Computed values

TiH(NH) adsorbed on the N/Ti termination of TiN(100) / rev-vdW-DF2 / shortest bond from adsorbate Ti to surface N 1.88 Å / shortest bond from adsorbate Ti to surface Ti 2.82 Å / shortest bond from adsorbate H to surface Ti 1.96 Å / shortest bond from adsorbate N to surface Ti 2.08 Å / Ti-H bond length within the adsorbate 1.93 Å / Ti-N bond length within the adsorbate 1.84 Å